First-principles data

Formula  Case  Method  Remark  Minimum segregation energy over all sites, relative to a substitutional site in bulk CuAl₂ (negative if bound) [eV]
Pd substituting for Al at the (211) twin boundary in θ-CuAl2  one solute atom per 0.74 nm²  RPBE  not checked against measurements  -0.63